First-principles data

PbSiGe2 (R3m, no. 160) was studied in DFT-PBE, where its DOS within ~0.2 eV of E_F equals 0.151 states/eV per atom and its average Fermi velocity equals 6.003 10⁵ m/s.

A (110) thin film of Ni2ZnGa (≈8 Å thick, Ga → Si substitution at the outermost Ga sites) was studied in DFT (LDA), where its calculated bandgap energy equals 0.0 eV.

Within DFT (r2SCAN), Bi substituting for Ta (site 2 of 2) in TaWN2 (Pmm2) (1 in 6) is found to have an a of 2.947 Å, a cell length b of 8.780 Å, a unit-cell parameter c of 5.051 Å, an avg. dopant–NN distance (6 neighbors) of 2.456 Å and a relative variation of the volume per atom of 4.064 %.

When ZrO2 (P42/nmc) is measured, the band gap is 5.8 eV (tetragonal). Within HSE06@PBE, t-zirconium oxide is found to have a calculated widest gap in the density of states around E_F of 6.097 eV and a calculated gap between the highest occupied and lowest unoccupied levels of 6.097 eV.

ordered ThAs0.25P0.75 (Im-3m, no. 229) was studied in r2SCAN+SOC, where its DOS within ~0.4 eV of E_F equals 0.660 states/eV per atom.

A (110)-oriented surface of BSbO4 (I4_1/amd, no. 141) (4.4 Å thick film) was studied in DFT (LDA) (remark: doubtful: it includes the strain energy of another functional's geometry), where its γ_surf equals 1.6 J m⁻².

A (010) thin film of ordered Hf0.5Zr0.5Si (thickness: approx. 11 Å, indexing: ordered cell, substitution: Ti for outermost Zr) was studied in DFT-PBE, where its DOS within ~0.2 eV of E_F equals 0.618 states/eV per atom, its degree of spin polarisation around E_F equals -2.52 % and its largest on-site spin moment equals 0.489 Bohr magnetons.

CsCdI2Br (P4/mmm, no. 123) was studied in MACE-MPA-0 (machine-learned potential), where its ω_max(Γ) of the simulation cell equals 141.0 cm⁻¹.

Experimentally, the (110) surface of InSb (F-43m) has an ionisation energy of 4.77 eV (single crystal, (110) face, photoelectric threshold). Within DFT-PBE, the (110) surface of zinc-blende InSb (F-43m) (11.4 Å film) is found to have an ionization potential (IP) of 4.4 eV.

A (11-20)-oriented surface of caesium hexafluoroantimonate (CsSbF6) (R-3, no. 148) (3.8 Å thick film) was studied in optB88-vdW, where its γ_surf equals 0.2 J m⁻².

Within rev-vdW-DF2, β-thorium(IV) chloride is found to have a calculated bandgap energy of 3.7 eV.

A (11-20)-oriented surface of Al2CS (R3m, no. 160) (5.2 Å thick film) was studied in DFT (LDA) (remark: doubtful: it includes the strain energy of another functional's geometry), where its γ_surf equals 1.6 J m⁻².

PtNiSi2 (Pmn2_1, no. 31) was studied in DFT-PBEsol, where its a equals 3.497 Å, its cell length b equals 5.341 Å, its unit-cell parameter c equals 5.758 Å, its mass per unit volume equals 9.570 g/cc, its mean NN distance equals 2.345 Å and its shortest interatomic distance d_min equals 2.342 Å.

Ti-site vanadium in titanium monosilicide (TiSi) (Cmmm, no. 65) (biaxial ε_∥ = +1.2% on (100), doping level 1/16) was studied in PET-OMat-S (machine-learned potential), where its ΔE_sub equals 0.5 eV.

A (10-10)-oriented surface of wurtzite boron monophosphide (11.1 Å thick film) was studied in DFT-PBE, where its mean NN distance equals 1.921 Å, its distance between the top and bottom atomic planes of the slab equals 9.249 Å and its shortest interatomic distance d_min equals 1.830 Å.

Within DFT (r2SCAN), a Ge(Si) center (next to 4 Si) in ordered Sn0.25Si0.75 (P-3m1, no. 164) (on 1 of 24 sublattice sites) is found to have a calculated gap between the highest occupied and lowest unoccupied levels of 0.091 eV.